{"compound": "amorphous Ga-Zn mixed oxide with a molar Ga-to-Zn ratio of 5:1", "system": "Ga atom (bonded to 5 O at 1.91 to 2.05 Å), defect-free, quenched sample 3", "method": "HSE06 on r²SCAN geometries", "remark": "such values missed their lab check; a learned potential made the glass", "⁷¹Ga quadrupole coupling C_Q (eQV_zz/h) [MHz]": 13.6}
{"compound": "isolated Au adatom on Ru(0001) under 1.5% biaxial compressive strain", "method": "RPBE", "remark": "the same calculation in r2SCAN+rVV10 missed its lab check on metal adatoms", "adsorption energy referenced to the isolated gas-phase atom (negative if bound) [eV]": -2.712}